First-principles data

According to HSE06 on r2SCAN geometries, an In atom (neighbours O at 2.06, 2.13, 2.17, 2.19, 2.21 and 2.43 Å; nearest metal Ga at 3.02 Å; 4.19 Å from the defect) at an O vacancy (charge +1; the missing O was bonded to 1 Ga and 3 Zn; nearest metals Ga at 1.6 Å, Zn at 2.0 Å, Zn at 2.7 Å, Zn at 2.8 Å and Ga at 3.6 Å) in InGaZnO<sub>4</sub> (amorphous) (remark: a learned potential made the glass; this form is never the stable one in HSE06) has a local s spin magnetization inside the PAW sphere of 0.001 electrons, a p contribution to the atom's net spin in its projector augmented-wave (PAW) sphere of 0.000 electrons and a d-projected spin population within the atomic PAW sphere of 0.000 electrons.